Calculated properties

transition-state theory on rev-vdW-DF2//r2SCAN+rVV10 gives RuO4 adsorbed on a full inhibitor layer of methanesulfonic acid (bound by MeSO3H + OH* → CH3SO3* + H2O; 3.4 per nm²), less one molecule per cell, on amorphous SiO2 with 4.1 OH/nm² (A = 1.45 nm² per cell) (remark: not checked against measurements; one patch of a glass that a learned potential made; the slab has a lower form; with estimated vibrations) a Arrhenius activation energy of molecular desorption (250 °C) of 0.36 eV, a log10 of the rate constant of molecular desorption in s⁻¹ (150 °C) of 11.0, a log10 of the rate constant of molecular desorption in s⁻¹ (250 °C) of 11.9 and a log10 of the rate constant of molecular desorption in s⁻¹ (350 °C) of 12.4.